DFT results

Li2Tl2STeSe2 (P1) / HSEsol / isotropic aggregate VP 2.984 km s⁻¹ / polycrystalline shear wave velocity 1.557 km s⁻¹ / Debye temperature derived from elastic moduli 173.2 K
Ir7Zn (Fm-3m, no. 225) / DFT-PBEsol / isotropic aggregate VP 5.305 km s⁻¹ / polycrystalline shear wave velocity 2.943 km s⁻¹ / Debye temperature derived from elastic moduli 405.3 K
TiVC2 (P4/mmm) / DFT-PBEsol / isotropic aggregate VP 10.23 km s⁻¹ / polycrystalline shear wave velocity 6.183 km s⁻¹ / Debye temperature derived from elastic moduli 968.2 K
AsBa2Ca2Li4Sb3 (Cm, no. 8) / DFT-PBEsol (remark: doubtful: it relaxed to a cell whose proportions differ from the given one's by over 8%) / isotropic aggregate VP 4.188 km s⁻¹ / polycrystalline shear wave velocity 2.589 km s⁻¹ / Debye temperature derived from elastic moduli 287.2 K
rock-salt NTi / PET-OMAD-S (machine-learned potential) / isotropic aggregate VP 9.546 km s⁻¹ / polycrystalline shear wave velocity 5.481 km s⁻¹ / Debye temperature derived from elastic moduli 862.5 K [measured: longitudinal speed of sound 9.4 km/s (Brillouin scattering), transverse speed of sound 5.72 km/s (Brillouin scattering), Debye temperature 636 K (B1, calorimetric, computed per mole of metal atoms only, low-temperature specific heat)]
Mn5Pt (Cmmm) / DFT-PBEsol (remark: doubtful) / isotropic aggregate VP 5.713 km s⁻¹ / polycrystalline shear wave velocity 3.482 km s⁻¹ / Debye temperature derived from elastic moduli 503.4 K
Al3CuPtTi (Pmm2, no. 25) / DFT-PBEsol / isotropic aggregate VP 5.443 km s⁻¹ / polycrystalline shear wave velocity 2.816 km s⁻¹ / Debye temperature derived from elastic moduli 367.0 K
AuNi7 (Fm-3m, no. 225) / EAM (force field) / isotropic aggregate VP 4.907 km s⁻¹ / polycrystalline shear wave velocity 2.531 km s⁻¹ / Debye temperature derived from elastic moduli 372.3 K
Co2AlSi3 (Pn-3m) / DFT-r2SCAN / isotropic aggregate VP 7.505 km s⁻¹ / polycrystalline shear wave velocity 3.867 km s⁻¹ / Debye temperature derived from elastic moduli 548.4 K
BaBiHgK (F-43m, no. 216) / PET-MAD-S 1.6 (machine-learned potential) / isotropic aggregate VP 2.524 km s⁻¹ / polycrystalline shear wave velocity 1.475 km s⁻¹ / Debye temperature derived from elastic moduli 145.2 K
Ge2SnTeS3 (Cm) / DFT-PBEsol / isotropic aggregate VP 3.203 km s⁻¹ / polycrystalline shear wave velocity 1.603 km s⁻¹ / Debye temperature derived from elastic moduli 186.0 K
AsCs4P3Si2 (Cm, no. 8) / DFT-HSE06 / isotropic aggregate VP 2.817 km s⁻¹ / polycrystalline shear wave velocity 1.582 km s⁻¹ / Debye temperature derived from elastic moduli 161.2 K